DFT results

With DFT-r2SCAN, we obtain for a two-dimensional structure of ordered Al0.25Ga0.75N (remark: doubtful: the cell and its end members may not have kept one structure) a mixing energy relative to isostructural AlN and GaN sheets of 2.141 meV atom⁻¹.